* Sc4O2S3 (space group P6_3/mmc): r2SCAN+rVV10 E_f -2.82 eV atom⁻¹
* TaScB4 (space group Immm): phonons alone in r2SCAN, at 300 K r2SCAN electron mean free path at 300 K 30.2 nm